DFT results

Formula, Space group, System, Functional, Remark, γ_surf [J/m^2]
Cr2B (dichromium boride), I4/mcm, "(100) surface plane, 10.2 Å film", DFT-PBEsol, -, 4.69
FeIr5, Cm, "(010) surface, 8.1 Å film", DFT-r2SCAN, -, 2.96
AgCuHgSiS4, I-4, "(100) surface plane, 8.3 Å film", DFT-PBEsol, -, 0.62
PtPd3Au2, P4/mmm, "(101) surface, 13.6 Å film", vdW-DF3-opt1, doubtful: it includes the strain energy of another functional's geometry, 1.83
MnAuO3, P21/m, "(100) surface plane, 8.9 Å film", LDA+U, not the ground state; doubtful: it includes the strain energy of another functional's geometry, 1.37
NaO (sodium peroxide), Immm, "(010) surface plane, 12.1 Å film", vdW-DF-C09, -, 0.66
RuCoCu2Al6, P3m1, "(11-20) surface plane, 6.1 Å film", WC, doubtful: it includes the strain energy of another functional's geometry, 1.83
Cs2FeF6, P-3m1, "(11-20) surface plane, 6.1 Å film", DFT-r2SCAN, -, 0.24
CsAuTeSe2, C2/c, "(001) surface plane, 10.9 Å film", PET-OMat-S (machine-learned potential), -, 0.06
CaAgGe2, P21/m, "(010) surface, 6.4 Å film", DFT-HSE06, doubtful: it includes the strain energy of another functional's geometry, 0.69
La2Ir, P-3m1, "(10-10) surface plane, 14.6 Å film", WC, doubtful: it includes the strain energy of another functional's geometry, 0.95
YCu2Ga2, P4/nmm, "(100) surface plane, 6.1 Å film", mBEEF, doubtful: it includes the strain energy of another functional's geometry, 1.42